Task: estimate the transition-state theory on HSE06//r2SCAN+rVV10 with r2SCAN+rVV10's prefactor result for a single Ag adatom on single-layer WS$_2$ with its in-plane lattice constant expanded by 3% in both directions (remark: the same calculation in r2SCAN+rVV10 missed its lab check on barriers; only a scale, as the barrier is under 3 kT).
Answer: hop frequency per pathway in the easiest direction at 25 °C 1.5e+11 s⁻¹, hop frequency per pathway in the easiest direction at 100 °C 2.1e+11 s⁻¹, hop frequency per pathway in the easiest direction at 250 °C 3.1e+11 s⁻¹ and hop frequency per pathway in the easiest direction at 400 °C 3.9e+11 s⁻¹

Task: estimate the transition-state theory on rev-vdW-DF2 with r2SCAN+rVV10's prefactor result for a single Cr adatom on bare TiC(100) (remark: the same calculation in r2SCAN+rVV10 missed its lab check on barriers).
Answer: hop frequency per pathway in the easiest direction at 25 °C 2.5e+09 s⁻¹, hop frequency per pathway in the easiest direction at 100 °C 7.6e+09 s⁻¹ and hop frequency per pathway in the easiest direction at 250 °C 2.7e+10 s⁻¹

Task: estimate the transition-state theory on PBEsol with r2SCAN+rVV10's prefactor result for an isolated Mg atom adsorbed on the basal plane of single-layer 1T-PtSe$_2$ (remark: the same calculation in r2SCAN+rVV10 missed its lab check on barriers).
Answer: hop frequency per pathway in the easiest direction at 25 °C 2.5e+08 s⁻¹, hop frequency per pathway in the easiest direction at 100 °C 1.9e+09 s⁻¹, hop frequency per pathway in the easiest direction at 250 °C 2e+10 s⁻¹ and hop frequency per pathway in the easiest direction at 400 °C 7.3e+10 s⁻¹

Q: What does transition-state theory on RPBE with r2SCAN+rVV10's prefactor give for a single Ti adatom on Al(111) under 1.5% of biaxial tension (remark: not checked against measurements)?
A: The hop frequency per pathway in the easiest direction at 25 °C is 2.1e+09 s⁻¹, the hop frequency per pathway in the easiest direction at 100 °C is 9.3e+09 s⁻¹, the hop frequency per pathway in the easiest direction at 250 °C is 4.9e+10 s⁻¹ and the hop frequency per pathway in the easiest direction at 400 °C is 1.2e+11 s⁻¹.